Computed values

Within r²SCAN, SrMgAu5 [I-4m2, tetragonal] is found to have a cell length a of 7.225 Å, a c lattice constant of 5.413 Å, a theoretical density of 12.89 g/cc, a mean nearest-neighbour (NN) spacing of 2.835 Å and a minimum atomic pair distance r_min of 2.707 Å.
Al2SiSe [I-42d] was studied in MACE-MPA-0 (machine-learned potential), where its shear modulus (VRH average) equals 25.12 GPa, its Young's modulus (Voigt–Reuss–Hill average) equals 67.54 GPa, its second-order elastic constant C11 equals 92.11 GPa, its second-order elastic constant C12 equals 64.06 GPa, its second-order elastic constant C13 equals 59.23 GPa and its second-order elastic constant C33 equals 101.9 GPa.
Within MS-PBEl, Hf4AlC2Se [P-6m2, hexagonal] is found to have an electronic DOS in a window of about ±0.4 eV centered on the Fermi energy of 0.237 states/eV per atom.
Within r²SCAN, TiNb2 [Cmcm, orthorhombic] is found to have a volume of 17.6 A^3/atom.
The (001) surface of NbNi2 [I4/mmm, tetragonal] (thickness t = 7.8 Å) was studied in r²SCAN+rVV10, where its work function equals 5.15 eV.
Within GGA-PBEsol, HfCrRuAl [F-43m, cubic] is found to have a net spin moment of 0.75 Bohr magnetons per atom.
The (11-20) surface of YScAu2Ga2 [P-3m1, trigonal] (thickness t = 8.8 Å) was studied in r²SCAN+SOC, where its electronic DOS in a window of about ±0.2 eV centered on the Fermi energy equals 0.513 states/eV per atom.
The (110) surface of Ti4AuZn [P4/mmm, tetragonal] (thickness t = 8.5 Å) was studied in GGA-PBEsol, where its surface energy γ equals 2.12 J m-2.